[PET-OMat-S (machine-learned potential)] Zn4SSeTe2 (Cm), +1.5% uniaxial strain along [010] (remark: without LO-TO splitting): highest optical phonon frequency at Γ = 277 cm-1
[MACE-MPA-0 (machine-learned potential)] CoNi5 (P4/mmm) (remark: without LO-TO splitting): highest optical phonon frequency at Γ = 265 cm-1
[PET-OMat-S+D3(BJ) (machine-learned potential)] CH3Cl (Cmc21), at 6 GPa (remark: without LO-TO splitting): highest optical phonon frequency at Γ = 3142 cm-1
[PET-MAD-S 1.6+D3(BJ) (machine-learned potential)] SiH3I (Pmn21), on the lattice of SiH3Br (remark: without LO-TO splitting): highest optical phonon frequency at Γ = 2313 cm-1
[PET-OMat-S (machine-learned potential)] CaAu2SiTe4 (I-42m) (remark: without LO-TO splitting): highest optical phonon frequency at Γ = 327 cm-1
[PBEsol] CoZr3 (Cmcm), +1.5% shear strain between [010] and [001] (remark: without LO-TO splitting): highest optical phonon frequency at Γ = 220 cm-1
[PET-OMat-S (machine-learned potential)] GaCo2Ta (Fm-3m), -3.6% biaxial strain in the (001) plane, other dimensions held (remark: without LO-TO splitting): highest optical phonon frequency at Γ = 243 cm-1
[r2SCAN+rVV10] Pt2PdTe3Se3 (R3) (remark: without LO-TO splitting): highest optical phonon frequency at Γ = 201 cm-1
[PET-OMat-S (machine-learned potential)] In2Al2PAsSb2 (Fmm2) (remark: without LO-TO splitting): highest optical phonon frequency at Γ = 349 cm-1
[optB88-vdW] SnTi2 (I4/mmm) (remark: without LO-TO splitting): highest optical phonon frequency at Γ = 252 cm-1
[HSE06] Au2LiCsF8 (Imm2) (remark: without LO-TO splitting): highest optical phonon frequency at Γ = 634 cm-1
[r²SCAN] SnInCuTe3Se (P1) (remark: without LO-TO splitting): highest optical phonon frequency at Γ = 203 cm-1
[r²SCAN] In3BP4 (R3m), on the lattice of Ga3BP4 (remark: without LO-TO splitting): highest optical phonon frequency at Γ = 844 cm-1
[rVV10] 3R-NbSe2 (R3m), -0.5% uniaxial strain along [11-20] (remark: without LO-TO splitting): highest optical phonon frequency at Γ = 266 cm-1
[PBEsol] TaAu3SSe3 (R3m) (remark: without LO-TO splitting): highest optical phonon frequency at Γ = 362 cm-1
[r²SCAN] Sc2S3 (C2/m), -2.25% uniaxial strain along [010] (remark: without LO-TO splitting): highest optical phonon frequency at Γ = 382 cm-1